Crystal & Space group & Theory & Result \\
\hline
BiSeCl & Pnma, No. 62 & r2SCAN & electronic dielectric constant 8.58 \\
Al2TeS4 & P42/mnm & r2SCAN & electronic dielectric constant 6.45 \\
CoSiP$_3$ & P2$_1$, No. 4 & r2SCAN & electronic dielectric constant 21.05; min. optical phonon freq. 192 cm-1; highest Γ-point phonon frequency including LO–TO splitting 533 cm-1; maximum refractive index n over all polarization directions 4.70; average transverse effective charge of cobalt -3.26 e \\
Sr2ZnTeO6 & C2/m & r2SCAN & electronic dielectric constant 3.92; wavenumber of the lowest optical phonon at the Γ point 58 cm-1; highest Γ-point phonon frequency including LO–TO splitting 738 cm-1; average frequency ω$_{avg}$ of the polar lattice vibrations 176 cm-1 \\
Pb$_2$HfS$_4$ & Cmce, No. 64 & r2SCAN & electronic dielectric constant 9.82 \\
Sr3Hf3O6(BO3)2 & P-62m & r2SCAN & electronic dielectric constant 3.48; wavenumber of the lowest optical phonon at the Γ point 22 cm-1; highest Γ-point phonon frequency including LO–TO splitting 1407 cm-1; average frequency ω$_{avg}$ of the polar lattice vibrations 126 cm-1 \\
AgInGeS4 & I-4 & r2SCAN & electronic dielectric constant 6.09; min. optical phonon freq. 54 cm-1; highest Γ-point phonon frequency including LO–TO splitting 400 cm-1; ν(Ag) for oscillation in unison with its own images 84 cm-1 \\
Na5LiAl2F12 & R3 & r2SCAN & electronic dielectric constant 1.85; min. optical phonon freq. 65 cm-1; highest Γ-point phonon frequency including LO–TO splitting 688 cm-1; Pekar factor 1/ε$_∞$ − 1/ε_0 0.423 \\
ZnHf(CN2)3 & P-6c2 & r2SCAN & electronic dielectric constant 4.21; wavenumber of the lowest optical phonon at the Γ point -48 cm-1; highest Γ-point phonon frequency including LO–TO splitting 2284 cm-1 \\
Hg(SCN)$_2$ & C2/m, No. 12 & r2SCAN & electronic dielectric constant 3.59; wavenumber of the lowest optical phonon at the Γ point 28 cm-1; highest Γ-point phonon frequency including LO–TO splitting 2169 cm-1 \\
NaSbSe$_2$ & Fd$\bar{3}$m, No. 227 & r2SCAN & electronic dielectric constant 10.65; wavenumber of the lowest optical phonon at the Γ point -23 cm-1; highest Γ-point phonon frequency including LO–TO splitting 200 cm-1 \\
Cs$_3$BiBr$_6$ & P4$_2$/m, No. 84 & r2SCAN & electronic dielectric constant 3.40 \\
Cu$_3$VTe$_3$Se & R3m, No. 160 & r2SCAN & electronic dielectric constant 9.58; wavenumber of the lowest optical phonon at the Γ point 64 cm-1; frequency of the highest phonon mode 331 cm-1 \\
HgZn$_2$S$_3$ & Cmc2$_1$, No. 36 & r2SCAN & electronic dielectric constant 6.25 \\
Na4Li3Mo3O12Cl & P-43n & r2SCAN & electronic dielectric constant 2.39; wavenumber of the lowest optical phonon at the Γ point 58 cm-1; highest Γ-point phonon frequency including LO–TO splitting 924 cm-1; average frequency ω$_{avg}$ of the polar lattice vibrations 166 cm-1 \\
Pb3Po2Se & P-3m1 & r2SCAN & electronic dielectric constant 27.80 \\